Calculated properties

ωB97M-V/SMD//B3LYP-D4 gives the second transition state in the aqueous oxidation of the Si-H bond of Si(OH)3-H by H2O2 with NH3 (3 further explicit waters, etchant at 1 mol/L, its parts already together, multistep oxidation; at this point: H-O forms, Si-H breaks, O-O breaks and H transfer) (remark: probably too high, as this functional overestimates saddles with a long O-O bond) a Si-H WBO (bond to leaving group) of 0.50, a central Si atomic charge (IAO) of 1.72 e and an IAO charge on the leaving H of -0.20 e. LAK on r2SCAN geometries gives an O atom (bonded to 2 In and 1 Ga; 3.47 Å from the defect) at an O vacancy (charge 0; the missing O was bonded to 3 In; nearest metals In at 1.6 Å, In at 1.8 Å, In at 2.3 Å, Ga at 3.6 Å and In at 3.8 Å) in amorphous In-Ga oxide (In:Ga = 3:1) (remark: such values missed their lab check; a learned potential made the glass) a nuclear quadrupole coupling constant C_Q of ¹⁷O of 3.87 MHz. B3LYP-D4/C-PCM predicts that the first transition state in the aqueous cleavage of the Ge-Ge bond of Ge(GeH3)2(OH)-GeH3 (a cluster model of germanium) by NH2O⁻ (3 further explicit waters, etchant at 1 mol/L, associative path; at this point: Ge-O forms and H transfer) has a d(Ge–Ge) for the bond to the leaving group of 2.437 Å, a magnitude of the imaginary vibrational frequency of 826 cm-1, a Ge-O distance (forming bond) of 2.644 Å and an angle between the incoming and leaving groups at the reaction center of 79 deg. harmonic transition-state theory on RPBE//rev-vdW-DF2 gives the reaction Rh(cod)(Cp)* → Rh(Cp)* + cod* on Rh(211) precovered with 1.1 (Cp) per nm² (1.78 nm² cell, cod: 1,5-cyclooctadiene) (remark: an adsorbate's ring lies on the surface, and has nearly left its metal; DFT didn't follow the whole path; may be too fast, as any rise to the separated fragments isn't counted; the reactant is unbound in this method, so this means little) a log10 of the rate constant of the forward reaction in s⁻¹ at 200 °C of 12.8, a log10 of the rate constant of the forward reaction in s⁻¹ at 300 °C of 13.0 and a log10 of the rate constant of the forward reaction in s⁻¹ at 400 °C of 13.1. r2SCAN with HSE06 band edges gives tungsten on the aluminum site in cubic ordered AlSb0.125As0.875 [F-43m] (ordered-alloy host, Wyckoff position 16e, coordinated by 3 As and 1 Sb (mean bond length 2.49 Å), growth limit most favourable to the defect, Δμ(W) = 0 eV, Δμ(Al) = -0.54 eV vs. the elemental phases) (remark: not checked against measurements) a defect formation enthalpy with the Fermi energy at midgap of 3.15 eV. transition-state theory on RPBE with r2SCAN+rVV10's prefactor gives the Co adatom on pseudomorphic 2 ML Zn/Cu(111) (remark: not checked against measurements; the added element's arrangement is assumed; the prefactor is assumed, and may be tenfold off) an atomic exchange rate per path, adatom with surface atom, at 25 °C of 2.2 s⁻¹, an atomic exchange rate per path, adatom with surface atom, at 100 °C of 570 s⁻¹, an atomic exchange rate per path, adatom with surface atom, at 250 °C of 320000 s⁻¹ and an atomic exchange rate per path, adatom with surface atom, at 400 °C of 1.1e+07 s⁻¹. HSE06 ΔSCF on r2SCAN geometries gives aluminum on the germanium site next to antimony on the germanium site in rutile GeO2 [P4_2/mnm] (charge 0, atom: Al with 6 O at 1.85 to 1.92 Å, part of the defect) (remark: such values missed their lab check, which had only other elements) an Al 2p core-level binding energy shift relative to substitutional Al on the Ge site in charge state -1 of 0.40 eV. DFT-HSE06 predicts that gold on the zirconium site in monoclinic O2Zr (net spin moment: 1 μB for charge -2, 0 μB for charge -3, metastable defect configuration for charge -3) (remark: the host also self-traps holes; such values missed their lab check) has an emission bandwidth at 0 K for hole capture by a center of charge -3 of 0.50 eV. harmonic transition-state theory on rev-vdW-DF2 predicts that the reaction SiH4* → SiH3* + H* on Mo(110) precovered with 1.7 acac per nm² (1.75 nm² cell, acac: acetylacetonate) (remark: this method missed its lab check on clean surfaces' barriers; an adsorbed state may be short-lived; the search may have missed a lower arrangement of the layer; no saddle, as the path falls straight to the products) has a log10(k_rev/s⁻¹) at 300 °C, per site at unit coverages of 7.6. binary-encounter-Bethe (BEB) theory on G0W0 levels//ωB97X-D3(BJ) gives gaseous PdF(acac) (name: (acetylacetonato)fluoropalladium) (remark: not checked against measurements) a total EI cross section (10 eV) of 0.104 Å², a total EI cross section (12 eV) of 0.835 Å², a total EI cross section (15 eV) of 2.71 Å², a total EI cross section (20 eV) of 7.22 Å², a total EI cross section (30 eV) of 14.1 Å² and a total EI cross section (50 eV) of 20.4 Å². DD-PBE0 on HSE06 geometries gives gallium on the silicon site next to sulfur on the carbon site in 4H-CSi (4H polytype, charge 0, spin 1/2, on the hexagonal site of C and the hexagonal site of Si, about C1 symmetry, nucleus: Si with 3 C at 1.84 Å and 1 S at 2.17 Å, 3.62 Å from the atom with the most spin) (remark: may not be the lowest state of this charge; the cell is far too small for this state; sensitive to the k-mesh) a local spin population from Voronoi analysis of 0.073 electrons. rev-vdW-DF2 gives Al(CH3CH(CH2)CH3)I2 adsorbed on Al/Cu-terminated θ-CuAl2(101) (remark: this method missed its lab check; some starts fell apart, so it may be short-lived) an adsorption energy, with more negative values meaning stronger binding of -1.93 eV and a formation energy (reference phases: Al(s), CH4(g), HI(g), H2(g)) of -1.33 eV. r2SCAN+rVV10 gives zinc-blende-type Al0.75Sc0.25N alloyed with Zn and Zr at cation fractions of 4.17% and 4.17%, respectively (unstressed, disorder represented by a single Al32Sc12Zr2Zn2N48 quasirandom cell) an effective coordination number of aluminum of 4.0, an average bond length of Al of 1.909 Å, an effective coordination number of scandium of 4.0, an average bond length of Sc of 2.067 Å, an effective coordination number of zinc of 4.0 and an average bond length of Zn of 2.030 Å. optB86b-vdW on r2SCAN geometries predicts that osmium on the silicon site in cubic CoSi2 [Fm-3m] (remark: not checked against measurements) has a heat of solution of osmium (references: bulk Os and bulk Si) of 1.03 eV. LAK on r2SCAN geometries gives a Ga atom (bonded to 4 O; 3.70 Å from the defect) at interstitial H (charge -1; as a hydroxyl; nearest metals Ga at 2.4 Å, In at 2.5 Å, In at 2.6 Å, Ga at 3.1 Å and In at 3.2 Å) in amorphous In-Ga oxide (In:Ga = 1:1) (remark: such values missed their lab check; a learned potential made the glass; metals trap two of the electrons, and in HSE06 such forms are almost never as stable as charge +1; includes a lasting rearrangement of the glass) a NQCC C_Q for Ga-71 of 16.2 MHz. DFT-r2SCAN gives an H atom (of a hydroxyl; nearest O at 0.972 and 2.93 Å; its O has Zn at 1.98 Å (which has 4 O), Zn at 1.98 Å (4 O), Zn at 2.15 Å (5 O)) at interstitial H (charge -1; as a hydroxyl; nearest metals Zn at 2.4 Å, Zn at 2.5 Å, Zn at 2.5 Å, Zn at 2.8 Å and Zn at 3.1 Å) in amorphous Ga-Zn-O with Ga:Zn = 1:5 (remark: such values missed their lab check, which had only other elements; a learned potential made the glass; it may ionize in a larger cell; metals trap two of the electrons, and in HSE06 such forms are almost never as stable as charge +1) a ²H quadrupole coupling C_Q (eQV_zz/h) of 0.282 MHz and an asymmetry η_Q of the quadrupole coupling tensor of 0.03. PBEsol on rescaled r2SCAN geometries predicts that a suspended 0.42 nm diameter [110]-oriented nanowire of cubic NTa [Fm-3m] (modeled as a periodic Ta2N2 cell of 4 atoms) (remark: another spin state competes) has an electronic density of states at the Fermi energy, N(E_F) of 0.613 states/(eV atom). rev-vdW-DF2 with HSE06 band edges predicts that platinum on the germanium site in α-GeSe (using elemental reference phases for the atomic chemical potentials) (remark: not checked against measurements) has a defect formation enthalpy with the Fermi energy at midgap of 1.11 eV and a most stable charge state with the Fermi level at midgap of 0.00 e. HSE06 on r2SCAN geometries predicts that a Zn atom (with a share of the trapped electrons; neighbours O at 2.00, 2.03 and 2.06 Å; nearest metal Zn at 2.53 Å; 1.88 Å from the defect) at an O vacancy holding one H (charge -1; as H on metal; the missing O was bonded to 4 Zn; nearest metals Zn at 1.7 Å, Zn at 1.8 Å, Zn at 1.9 Å, Zn at 2.1 Å and Zn at 3.2 Å) in amorphous In-Zn-O with In:Zn = 1:5 (remark: such values missed their lab check; a learned potential made the glass; it may ionize in a larger cell; metals trap two of the electrons, and in HSE06 such forms are almost never as stable as charge +1) has an electric quadrupole interaction constant C_Q(⁶⁷Zn) of -12.9 MHz and an asymmetry η_Q of the quadrupole coupling tensor of 0.27. DFT-PBEsol gives the Ruddlesden-Popper phase Sr4Hf3O10 ((001)-oriented film under +2% biaxial strain, space group P21/c, axes of the ideal Ruddlesden-Popper cell with a ≤ b) (remark: not checked against measurements; the Ruddlesden-Popper cell can't hold tilts that may lower it) a lattice parameter along the a axis of 4.160 Å, a cell parameter along the b axis of 4.160 Å, a unit cell parameter c of 28.471 Å, a V/Z of 246.41 Å³, an average inter-octahedral bond angle at the shared anions of 159.3 deg and a largest departure of a unit-cell angle from 90° of 0.3 deg. PBEsol on HSE06 geometries predicts that Al on Ga's site next to Mg on Ga's site in β-Ga2O3 [C2/m] (charge 0, spin 1/2, on the Ga site with 6 O at a mean 2.00 Å and the Ga site with 6 O at a mean 2.00 Å, about C1 symmetry, nucleus: Ga with 4 O at 1.81 to 1.93 Å, 1.93 Å from the atom with the most spin) (remark: the isotropic part lacks core polarization) has a gallium-69 contact hyperfine constant of -54.6 MHz and an anisotropic part (A∥ − a_iso)/2 of the ⁶⁹Ga hyperfine interaction of 1.81 MHz. PBEsol on rescaled r2SCAN geometries gives the F-O pair (F off-centre on a vacant Al site and interstitial O) in Al [Fm-3m] (108-site supercell, 2.67 Å apart, sharing no host neighbours, F beside 3 Al, O beside 3 Al) (remark: not checked against measurements; may include binding to the vacancy beside F; the interaction reaches far, so further shells and periodic images may matter) a binding energy E_b (positive values indicate an attractive interaction) of 0.189 eV. HSE06 ΔSCF on r2SCAN+rVV10 geometries gives an N atom (bonded to P and 3 In of the surface) of reacted NF3 (split into N (on In and P), 2 × F (on P) and F (on In)) on clean InP(110) surface (surface coverage 0.68 nm⁻²) (remark: its lab check passed, but had no case like this; other products may be lower) an E_B(N 1s) (adsorbate-free surface E_vac = 0, calibrated to one experimental line) of 402.13 eV. ωB97M-V/SMD//B3LYP-D4 gives HF-induced splitting of SiF3-OSiH3 (SiO2 model cluster) at its Si–O bond under aqueous conditions (etchant at 1 mol/L, no additional explicit waters, associative path) (remark: this method missed its lab check; the change with temperature is unreliable) a Gibbs free energy barrier at 80 °C (largest rise from the reactants or any preceding minimum) of 108.6 kJ/mol and a per-bond log10 TST rate (rate in s⁻¹) for 1 M etchant at T = 80 °C of -3.2.